{"formula": "ordered Al0.5Ga0.5Sb", "sg": "#21", "xc": "SevenNet-0 (machine-learned potential)", "ΔEf [eV/atom]": 0.06}
{"formula": "As2 Ga3 In2 P3", "sg": "#8", "case": "Vac_P^{0} defect (next to 1 Ga and 3 In), 30-atom supercell", "xc": "DFT (PBE)", "average outward relaxation of the first-neighbor shell around the defect [angstrom]": -0.211, "max. displacement of host atoms [angstrom]": 0.436}
{"formula": "gamma-GaSe", "sg": "#160", "case": "2D sheet, 4-layer slab", "xc": "PBE+D3(BJ)", "cleavage energy [J m-2]": 0.31}
{"formula": "Co1 Cu1 Si2", "case": "(010) slab, thickness: approx. 11 Å, indexing: ordered cell, substitution: Ag for outermost Cu", "xc": "DFT (PBE)", "E_vac − EF [eV]": 3.66}
{"formula": "Al1 Ga3 N3 P1", "sg": "#156", "case": "Cd_Ga defect (site 3 of 3), on 1 of 12 sublattice sites", "xc": "DFT (PBEsol)", "a-axis lattice constant [angstrom]": 3.318, "cell length c [angstrom]": 11.24, "mean distance between the dopant and its 3 nearest neighbours [angstrom]": 2.194, "relative change in volume per atom [%]": 1.525}
{"formula": "Ni", "case": "(110) film, about 9 Å thick", "xc": "DFT (PBEsol)", "net spin moment [μB per atom]": 0.68}
{"formula": "ordered Sn0.5Si0.5C", "sg": "#115", "case": "Vac_Si^{0} defect, 32-atom supercell", "xc": "DFT (r2SCAN)", "average outward relaxation of the first-neighbor shell around the defect [angstrom]": 0.417, "max. displacement of host atoms [angstrom]": 0.418}
{"formula": "Cd2 Se2 Te1 Zn1", "sg": "#156", "case": "(11-20)-oriented surface, t_film = 4.4 Å", "xc": "HSE06@PBE", "electron affinity (EA) [eV]": 3.39}
{"formula": "C1 N2 Nb1 W2", "sg": "#187", "case": "Ta_W defect, 1 in every 8, with -2.4% equibiaxial strain parallel to (0001) in the ordered crystal's frame", "xc": "DFT (r2SCAN)", "density of states within about 0.4 eV of the Fermi energy [states/eV per atom]": 0.205}
{"formula": "In3GaSe4", "sg": "Pm", "case": "sheet, 1 layer", "xc": "hybrid DFT (HSE06)", "remark": "doubtful", "electron affinity (EA) [eV]": 4.07}
{"formula": "WC-type NbN", "case": "(11-20)-oriented surface, t_film = 8.8 Å", "xc": "DFT (LDA)", "remark": "doubtful: it includes the strain energy of another functional's geometry", "γ_surf [J m-2]": 3.40}
{"formula": "SnSi3", "sg": "I-42d", "xc": "GFN1-xTB (tight binding)", "remark": "doubtful: the cell and its end members may not have kept one structure", "alloy formation energy referenced to the I41/amd phases of tin and silicon [meV atom⁻¹]": -25.36}
{"formula": "Fe1 Mo2 O8 Rb1", "sg": "#164", "case": "(10-10)-oriented surface, t_film = 9.7 Å", "xc": "DFT (LDA)", "net spin moment [μB per atom]": 0.25}
{"formula": "Al1 As1 Ga3 In2 Sb5", "sg": "#8", "xc": "DFT (PBEsol)", "mean separation ⟨d⟩ between arsenic and its 4 closest neighbors [angstrom]": 2.560, "mean separation ⟨d⟩ between antimony and its 4 closest neighbors [angstrom]": 2.704}
{"formula": "As3 Se1 Zr2", "sg": "#99", "case": "As_Se^{0} defect, 24-atom supercell", "xc": "DFT (PBE)", "average outward relaxation of the first-neighbor shell around the defect [angstrom]": -0.027, "max. displacement of host atoms [angstrom]": 0.035}
{"formula": "Al2 Ga1 In1 O6", "sg": "#8", "xc": "SevenNet-l3i5 (machine-learned potential)", "remark": "doubtful: the cell and its end members may not have kept one structure", "GaAlO3–InAlO3 mixing energy (P1 endmembers as reference) [meV atom⁻¹]": -26.70}
{"formula": "Cs2AgCuO2", "sg": "C2/m", "case": "(010) surface, 5.9 Å film", "xc": "revPBE", "remark": "doubtful: it includes the strain energy of another functional's geometry", "γ_surf [J m-2]": 0.17}
{"formula": "Al1 In1 O3", "sg": "#160", "xc": "DFT (r2SCAN)", "remark": "doubtful: it includes the strain energy of another functional's geometry", "ΔEf [eV/atom]": -2.58}
{"formula": "hcp Au", "sg": "P63/mmc", "case": "(10-10) surface, 10.1 Å film", "xc": "DFT (r2SCAN)", "remark": "doubtful: it includes the strain energy of another functional's geometry", "γ_surf [J m-2]": 0.81, "measured": "Au (fcc, Fm-3m): mean surface energy 1.4 J/m²"}
{"formula": "Br1 Cl3 N4 Ti4", "sg": "#42", "case": "2D sheet, 2-layer slab", "xc": "r2SCAN+D3(BJ)", "remark": "doubtful", "electron affinity (EA) [eV]": 6.09}
{"formula": "ordered Sn0.5Ge0.5F2", "sg": "#4", "xc": "SevenNet-l3i5 (machine-learned potential)", "remark": "doubtful: it includes the strain energy of another functional's geometry", "ΔEf [eV/atom]": -2.23}
{"formula": "C2 N4 Nb3 Ta3", "sg": "#6", "xc": "DFT (PBE)", "a-axis lattice constant [angstrom]": 5.223, "b-axis lattice constant [angstrom]": 5.868, "cell length c [angstrom]": 5.300, "lattice angle β of the conventional cell [deg]": 119.5}
{"formula": "rock-salt NbC", "sg": "Fm-3m", "case": "neutral Nb vacancy, 54-atom cell, C-rich", "xc": "MACE-MPA-0 (machine-learned potential)", "E_f [eV]": 3.45}
{"formula": "mitrofanovite Pt3Te4", "sg": "#166", "case": "Vac_Te^{0} defect (site 1 of 2), 28-atom supercell", "xc": "DFT (PBEsol)", "density of states within about 0.4 eV of the Fermi energy [states/eV per atom]": 0.394}
{"formula": "Al2 C1 O1", "sg": "#160", "xc": "DFT (PBEsol)", "bulk elastic modulus [GPa]": 149}
{"formula": "Bi1 In1", "case": "(100) slab, roughly 12 angstroms thick", "xc": "DFT (PBE)", "E_vac − EF [eV]": 4.00}
{"formula": "In2Ga2AlP5", "sg": "R3m", "xc": "DFT (PBEsol)", "bulk elastic modulus [GPa]": 76}
{"formula": "Zn3SO2", "sg": "Cmc21", "case": "(110) surface, 10.4 Å film", "xc": "PW91", "ionisation energy [eV]": 6.48}
{"formula": "Al2 Ga1 O6 Sc1", "sg": "#8", "xc": "DFT (PBEsol)", "remark": "doubtful: it includes the strain energy of another functional's geometry", "ΔEf [eV/atom]": -2.82}
{"formula": "Ca2 I1 N1", "sg": "#166", "case": "Vac_N^{0} defect, 28-atom supercell", "xc": "DFT (PBE)", "remark": "doubtful: the moment doesn't fit the electron count, so bands are partly filled on this k-mesh", "total magnetization of the cell [μB]": 0.555, "maximum site-projected spin moment [μB]": 0.016}
{"formula": "SnGeO4", "sg": "P-421m", "case": "neutral Sn vacancy, 24-atom cell", "xc": "DFT (PBE)", "total magnetization of the cell [μB]": 3.965, "maximum site-projected spin moment [μB]": 0.360}
{"formula": "La1 Rh1 Si3", "sg": "#107", "xc": "DFT (PBE)", "a-axis lattice constant [angstrom]": 4.293, "cell length c [angstrom]": 9.897, "crystallographic density Dx [g/cm³]": 5.936, "average nearest-neighbor distance [angstrom]": 2.552, "shortest nearest-neighbor distance [angstrom]": 2.398, "measured": "a = 4.269, c = 9.829 Å (BaNiSn3 type, powder x-ray diffraction)"}